Simulation summary

Calculations on In(101) in contact with Li2SiO3(100) with r2SCAN+rVV10 with HSE06 band edges yield an electron barrier of 3.04 eV. Calculations on Fm-3m NiSi2(111) on Fm-3m Xe(111) with r2SCAN+rVV10 with HSE06 band edges (remark: this method failed a lab check: a barrier's change between two metals on one substrate) yield an electron barrier of 3.36 eV and a hole barrier of 3.61 eV. With r2SCAN+rVV10 with HSE06 band edges, we obtain for Al(100) on a NaRhO2(10-14) substrate (remark: this method failed a lab check: a barrier's change between two metals on one substrate) an electron barrier of 1.27 eV and a hole barrier of 1.98 eV. Calculations on Y3Si5 on top of GaSb(110) with r2SCAN with HSE06 band edges (remark: this method failed a lab check: a barrier's change between two contacts on one III–V crystal; this method failed a lab check: a barrier's change between two nitrides or other such compounds on Si or Ge) yield an electron barrier of 0.341 eV and a hole barrier of 0.196 eV. Calculations on AuSn4(010) on a monoclinic ZrO2(11-1) substrate, fit 2 with r2SCAN+rVV10 with HSE06 band edges (remark: this method failed a lab check: a barrier's change between two metals on one substrate) yield an electron barrier of 1.24 eV and a hole barrier of 3.96 eV. With r2SCAN+rVV10 with HSE06 band edges, we obtain for Pm-3m NiAl(110) on P212121 BaSiO3(001) (remark: this method failed a lab check: a barrier's change between two metals on one substrate) an electron barrier of 2.47 eV and a hole barrier of 3.99 eV. Calculations on Pm-3m Ni3Ge(110) on Pnma SrZrO3(001) with r2SCAN+rVV10 with HSE06 band edges (remark: this method failed a lab check: a barrier's change between two metals on one substrate) yield an electron barrier of 1.50 eV and a hole barrier of 3.80 eV. With r2SCAN+rVV10 with HSE06 band edges, we obtain for Al(110) on a La4O4Se3(110) substrate, fit 2 (remark: this method failed a lab check: a barrier's change between two metals on one substrate) an electron barrier of 0.357 eV and a hole barrier of 1.87 eV. With r2SCAN+rVV10 with HSE06 band edges, we obtain for TiN(100) on an AgInTe2(110) substrate, fit 3 (remark: this method failed a lab check: a barrier's change between two metals on one substrate) an electron barrier of 0.526 eV and a hole barrier of 0.270 eV. With r2SCAN+rVV10 with HSE06 band edges, we obtain for Cu3Al(001) on a WSe2(0001) substrate (remark: this method failed a lab check: a barrier's change between two metals on one substrate) an electron barrier of 0.637 eV and a hole barrier of 0.778 eV. Calculations on Cu(111) on a Li3P(0001) substrate with r2SCAN+rVV10 with HSE06 band edges (remark: this method failed a lab check: a barrier's change between two metals on one substrate) yield an electron barrier of 0.105 eV and a hole barrier of 1.18 eV. With r2SCAN with HSE06 band edges, we obtain for Y3Si5 on top of Si(001) an electron barrier of 0.289 eV and a hole barrier of 0.830 eV.